DFT results

[transition-state theory on rev-vdW-DF2//r2SCAN+rVV10] bare Ru(0001), reaction Hf(NEtMe)4 → C12H31HfN4* + H* (by C-H scission; Hf(NEtMe)4 = tetrakis(ethylmethylamido)hafnium) at a full inhibitor layer of (dimethylamino)trimethylsilane (bound by SiMe3(NMe2) → SiC5H14N* + ½ H2; 1.9 per nm²), less one molecule per cell,, 1.57 nm² cell, gas at 10 Pa (remark: not checked against measurements; an unconfirmed saddle; the inhibitors move aside, over an unknown barrier; with estimated vibrations): Arrhenius activation energy of the reaction from the adsorbed state (250 °C) = 0.42 eV, log10 of the rate constant of the reaction from the adsorbed state in s⁻¹ (250 °C) = 9.1, log10 of the reverse rate constant in s⁻¹ (250 °C) = 5.2, log10 of the reaction probability per collision (250 °C) = 0.0